DFT results

Q: What does WC give for the Ni-Cu-Ga compound Ni3Cu2Ga (space group No. 65)?
A: The average DOS within approximately ±0.2 eV of the Fermi level is 0.561 states/eV per atom.

Task: estimate the r²SCAN+rVV10 result for CoNiSi2 (cobalt nickel silicide) (space group No. 11).
Answer: average DOS within approximately ±0.2 eV of the Fermi level 0.218 states/eV per atom, spin polarization near the Fermi level -20.68 % and maximum spin magnetic moment on a single atom 0.581 Bohr magnetons

Task: estimate the DFT (PBEsol) result for Cu2Al3 (space group P-3m1) (+0.8% uniaxial strain along [1-100]).
Answer: average DOS within approximately ±0.2 eV of the Fermi level 0.266 states/eV per atom, total energy per atom referenced to zero strain 0.228 meV atom⁻¹ and σ_uniaxial (tensile > 0) 0.828 GPa

Q: What does vdW-DF-cx give for Mo5Ni2 (space group C2/m)?
A: The average DOS within approximately ±0.2 eV of the Fermi level is 0.833 states/eV per atom.

Q: What does r2SCAN meta-GGA give for the Ta-Nb-Pt compound Ta3Nb2Pt (space group No. 65)?
A: The average DOS within approximately ±0.2 eV of the Fermi level is 0.731 states/eV per atom.

Q: What does DFT (PBEsol) give for HoAs2O4Cl (space group No. 123)?
A: The average DOS within approximately ±0.2 eV of the Fermi level is 0.706 states/eV per atom, the spin polarization near the Fermi level is -98.38 % and the maximum spin magnetic moment on a single atom is 3.849 Bohr magnetons.

Task: estimate the OFR2 result for Ti2GeN (space group No. 194) (shear strain of +4.5% between the [0001] and [1-100] directions).
Answer: average DOS within approximately ±0.2 eV of the Fermi level 0.524 states/eV per atom, total energy per atom referenced to zero strain 10.13 meV atom⁻¹ and tangential stress 5.723 GPa

Q: What does r2SCAN meta-GGA give for Mn6SiGeC2 (space group I-42m) (+3% biaxial strain in the (001) plane)?
A: The average DOS within approximately ±0.2 eV of the Fermi level is 0.460 states/eV per atom, the spin polarization near the Fermi level is -6.08 %, the maximum spin magnetic moment on a single atom is 3.199 Bohr magnetons, the total energy per atom referenced to zero strain is 24.25 meV atom⁻¹ and the average of the two in-plane principal stresses (tension taken as positive) is 10.18 GPa.

Q: What does DFT-LDA give for ZnAu5P (zinc gold phosphide) (space group No. 123) (remark: doubtful)?
A: The average DOS within approximately ±0.2 eV of the Fermi level is 0.375 states/eV per atom.

Task: estimate the r2SCAN meta-GGA result for the Sr-Ga-Bi compound SrGaBi2 (space group No. 123).
Answer: average DOS within approximately ±0.2 eV of the Fermi level 0.344 states/eV per atom and Fermi-surface average of vF 8.996 10⁵ m/s

Q: What does r²SCAN+SOC give for Ba2ScBiN6 (barium scandium bismuth nitride) (space group No. 123) (under uniaxial strain of +2.4% in the [110] direction, other dimensions fixed)?
A: The average DOS within approximately ±0.2 eV of the Fermi level is 1.089 states/eV per atom, the total energy per atom referenced to zero strain is 3.986 meV atom⁻¹ and the σ_uniaxial (tensile > 0) is 3.305 GPa.

Task: estimate the r2SCAN meta-GGA result for Pt4SiGe3 (space group R3m) (on the lattice of Sn4SiGe3) (remark: doubtful: a control may not isolate what it is meant to, or may not be quite as described).
Answer: average DOS within approximately ±0.2 eV of the Fermi level 0.273 states/eV per atom

Task: estimate the r²SCAN-L result for the Hf-Mn-Co-Pt compound HfMnCoPt (space group No. 47) (+1% biaxial strain parallel to (001)).
Answer: average DOS within approximately ±0.2 eV of the Fermi level 0.483 states/eV per atom, Fermi-surface average of vF 3.869 10⁵ m/s, spin polarization near the Fermi level -82.71 % and maximum spin magnetic moment on a single atom 3.280 Bohr magnetons

Task: estimate the DFT-LDA result for the Ru-Ir-Ni-Al compound RuIrNi2Al4 (space group No. 25).
Answer: average DOS within approximately ±0.2 eV of the Fermi level 0.439 states/eV per atom

Task: estimate the PBEsol+SOC result for NaPdSb (space group P63/mmc) (remark: doubtful).
Answer: average DOS within approximately ±0.2 eV of the Fermi level 0.480 states/eV per atom

Task: estimate the AM05 result for Ti2W2N3 (titanium tungsten nitride) (space group No. 139).
Answer: average DOS within approximately ±0.2 eV of the Fermi level 0.350 states/eV per atom